Calculated properties

PBEsol ΔSCF on r²SCAN+rVV10 geometries predicts that a surface Hf atom (bonded to 6 O, and to F of the adsorbate; 1.8 Å below the adsorbate-free surface's top heavy atom; one of 2 alike) beside reacted XeF2 (split into Xe (with no bond to the surface) and 2 × F (on Hf)) on hydroxyl-covered m-HfO2(-111) with terminal OH at 2.3/nm², bridging OH at 2.3/nm² and H2O at 2.3/nm² (areal coverage of 0.76 per square nanometer) (remark: its lab check passed, but had no case like this; its calibration, in a metal, may not carry over; other products may be lower; less sure for a transition metal in a compound) has a core-level Hf 4f7/2 binding energy (from the vacuum level of the adsorbate-free surface, calibrated to one measured line) of 20.68 eV.
rev-vdW-DF2//r²SCAN+rVV10 gives the reaction O-Cu(dmap)* + N2H4 → O-Cu(NHNH2)* + Hdmap (co-reactant's ligand exchange; following O-H* + Cu(dmap)2 → O-Cu(dmap)* + Hdmap; the grafted Cu is bonded to one O and one OH of the surface; dmap = 1-dimethylamino-2-propoxo) on α-cristobalite SiO2(101) with 4.9 single Si-OH groups per nm² (A = 1.63 nm² per surface cell) (remark: not checked against measurements; the reference surface relaxed to a lower form) an adsorption energy before reaction (negative if bound) of -0.89 eV, a reaction energy (from the separated reactants to the separated products) of 0.67 eV, a reaction energy (from the separated reactants to the separated products, at the best site found) of 0.34 eV, a reaction energy (from the separated reactants to the adsorbed products, before desorption) of -0.32 eV and a desorption energy of the gaseous product of 0.98 eV.